When Fe3Co2Pt (space group No. 123) (-0.75% (001) biaxial strain) is calculated with DFT (PBEsol) (remark: doubtful), the energy difference ΔE with respect to the unstrained lattice is 0.610 meV atom⁻¹.